Computed values

| Formula | Symmetry | Case | Method | Remark | Result |
|---|---|---|---|---|---|
| Ir8Co | I4/mmm | (110) surface, 11.4 Å film | r2SCAN+rVV10 | - | density of states within about 0.2 eV of the Fermi level 1.077 states/eV per atom |
| Ti2NiZn5 intermetallic | I4/mmm, No. 139 | (100) facet, 3.8 Å thick film | PBEsol+SOC | - | work function 4.07 eV |
| platinum ditelluride | C2/m, No. 12 | Ga_Pt, sublattice concentration 1/12 | r2SCAN+D3(BJ) | - | substitution energy 0.26 eV |
| BaMg2AgGe | I4mm | Si substituting for Ge, 1 in 5 | DFT (LDA) | - | density of states within about 0.4 eV of the Fermi level 0.444 states/eV per atom |
| (110) fluorite protactinium(IV) oxide surface | - | 7.6 Å thick film | DFT (r2SCAN) | - | density of states within about 0.2 eV of the Fermi level 1.133 states/eV per atom |
| Pb3Hg3SeS5 | Cm | - | hybrid DFT (HSE06) | - | calculated band gap 1.56 eV |
| MgHg2Zn2Se5 (magnesium mercury zinc selenide) | I-4m2, No. 119 | Cu_Zn, sublattice concentration 1/10 | r2SCAN+rVV10 | doubtful: it includes the strain energy of another functional's geometry | substitution energy 1.70 eV |
| Ta2Ni3Ge (tantalum nickel germanide) | P63/mmc, No. 194 | (10-10) facet, 8.4 Å thick film | DFT (r2SCAN) | - | density of states within about 0.2 eV of the Fermi level 1.352 states/eV per atom |